First-principles data

- YLuTa2O8 (P2): vdW-DF2 me* 2.13 m_0
- SnGeSi4O12 (C222): WC me* 1.96 m_0
- BaSr2TiMoO8 (R3m): DFT (PBE) (remark: doubtful) me* 3.67 m_0
- Ag2Ti3TeP6O24 (R3): DFT (r2SCAN) (remark: doubtful) me* 4.85 m_0
- ordered RbO3I0.5Br0.5 (R3m): DFT (r2SCAN) me* 0.64 m_0
- ordered CdI1.5Cl0.5 (R-3m), sheet, 3-layer: MS2 me* 0.44 m_0
- HgZn5Te6 (Cm): DFT (r2SCAN) me* 0.09 m_0
- ordered In0.2Al0.8P0.4As0.6 (R3m): DFT (PBE) me* 0.34 m_0